DFT results

GaInBa2O5 (110) surface (Imma), outermost layer half a layer of InO, subsurface Ba by r2SCAN meta-GGA -> surface energy per unit area 1.27 J/m2
Sn3Ga2La3 (110) surface (Cmcm), outermost layer Sn, subsurface La by r2SCAN meta-GGA -> surface energy per unit area 0.95 J/m2
Bi4Ba3Li4 (011) surface (Immm), outermost layer LiBa, subsurface Bi by r2SCAN+rVV10 -> surface energy per unit area 0.65 J/m2
PrTlTe2 (10-14) surface (R-3m), outermost layer Te, subsurface TlPr by r2SCAN+rVV10 -> surface energy per unit area 0.41 J/m2
ordered Mg0.75Zn0.25O (111) surface (P4/mmm), outermost layer half a layer of ZnO, subsurface MgO by r2SCAN meta-GGA -> surface energy per unit area 1.34 J/m2
FeB-type ZrSi (100) surface, outermost layer Zr, subsurface Si by r2SCAN meta-GGA -> surface energy per unit area 2.46 J/m2
AgSrSF (101) surface (P4/nmm), outermost layer S, subsurface AgF by r2SCAN meta-GGA -> surface energy per unit area 0.73 J/m2
CaScO4B (110) surface (Pnma), outermost layer half a layer of O, subsurface B by r2SCAN meta-GGA -> surface energy per unit area 0.90 J/m2
K2Fe(SO4)2·6H2O (001) surface (P2_1/c), outermost layer H (out of OH2), subsurface H, OH (out of OH2), 2 O, H, K, SO2H, O, H, FeO2, H, O, SO2H, K, H, 2 O, OH2, H, H, OH2 and 2 O by r2SCAN+U -> surface energy per unit area 0.32 J/m2
CuSmP2 (001) surface (I4/mmm), outermost layer half a layer of P, subsurface Sm by r2SCAN meta-GGA -> surface energy per unit area 1.11 J/m2
orthorhombic FeSi2 (100) surface, outermost layer Fe, subsurface 4 Si by r2SCAN meta-GGA -> surface energy per unit area 2.69 J/m2
CuZnO3H3Cl (10-1) surface (P2_1/m), outermost layer Zn, subsurface Cl by r2SCAN+rVV10 -> surface energy per unit area 0.56 J/m2
Fe3MnSi8 (104) surface (P4/mmm), outermost layer 4 Si, subsurface MnFe3 by r2SCAN meta-GGA -> surface energy per unit area 1.64 J/m2
VTaO5 (101) surface (Pnma), outermost layer half a layer of O, subsurface Ta by r2SCAN meta-GGA -> surface energy per unit area 1.03 J/m2
NaGaH4 (Cmcm), (001) surface, ending in H over NaGaH2 by r2SCAN meta-GGA -> surface energy per unit area 0.13 J/m2
Sc6AsS5 (010) surface (C2/m), outermost layer Sc2S2, subsurface Sc2AsS by r2SCAN meta-GGA -> surface energy per unit area 1.09 J/m2
Nb3TiN4 (211) surface (Pm-3m), outermost layer half a layer of Nb2N2, subsurface TiNbN2 by r2SCAN meta-GGA -> surface energy per unit area 2.18 J/m2
Ni5EuAs3 (021) surface (Cmcm), outermost layer half a layer of Ni, subsurface Eu by r2SCAN meta-GGA -> surface energy per unit area 1.37 J/m2
PdScSi (101) surface (Pnma), outermost layer ScSi, subsurface Sc by r2SCAN meta-GGA -> surface energy per unit area 1.45 J/m2
ErNiGa (Pnma), (001) surface, ending in Er over Ni by r2SCAN meta-GGA -> surface energy per unit area 1.73 J/m2
Ru2CeP2 (001) surface (I4/mmm), outermost layer half a layer of Ce, subsurface P by r2SCAN meta-GGA -> surface energy per unit area 1.17 J/m2
InCdSbS (11-20) surface (R3m), outermost layer InCdSbS, subsurface InCdSbS by r2SCAN+rVV10 -> surface energy per unit area 0.41 J/m2
SrSiO3 (P212121), (001) surface, ending in O over Sr by r2SCAN meta-GGA -> surface energy per unit area 0.60 J/m2
InPd5As (001) surface (P4/mmm), outermost layer half a layer of As, subsurface 2 Pd by r2SCAN meta-GGA -> surface energy per unit area 1.50 J/m2